First-principles data

| crystal | system | theory | C-H distance in the transition state (breaking bond) [Å] | magnitude of the transition state's imaginary frequency (rigid slab) [cm-1] | net Bader charge on the adsorbate in the transition state [e] | zero-point correction to the forward barrier [eV] |
|---|---|---|---|---|---|---|
| the reaction Ir(hfac)(CO)2* → Ir(CF3C(O)CC(CF3)O)(CO)2* + H* on Ir(111) precovered with 15.5 Zn per nm² | 1.61 nm² cell, hfac: hexafluoroacetylacetonate | rev-vdW-DF2 | 1.92 | 669 | -1.64 | -0.24 |
| reaction Rh(cod)(Cp)* → Rh(cyclo[CCHCHCHCH])(cod)* + H* on Rh(211) precovered with 7.3 CO per nm² | 1.78 nm² cell, cod: 1,5-cyclooctadiene | rev-vdW-DF2 | 1.62 | 757 | 0.21 | -0.23 |